DFT results

Crystal, Space group, System, Functional, Result
P2Se5 (diphosphorus pentaselenide), "Fdd2, #43", "(100) biaxial strain, ε = +2.4%", PBE+rVV10L, hole conductivity effective mass (directional harmonic mean) 0.718 m₀
Sn3Si5, P-43m, +1.2% uniaxial strain along [111], WC, computed energy gap 0.3 eV